Simulation summary

Ir (space group No. 225), free-standing (111) slab, 0.44 nm thick,, 2 atomic layers thick, [1-21] transport direction, T = 300 K; RPBE on rescaled r2SCAN geometries (remark: not checked against measurements); ballistic conductance per width (Fermi level shifted by -0.2 eV) 12.4 G₀/nm; ballistic conductance per width (Fermi level shifted by -0.1 eV) 12.0 G₀/nm; ballistic conductance per width (Fermi level shifted by +0.1 eV) 12.2 G₀/nm; ballistic conductance per width (Fermi level shifted by +0.2 eV) 11.4 G₀/nm